HfVMo2N2 (Amm2) by r²SCAN => volume 13 Å³/atom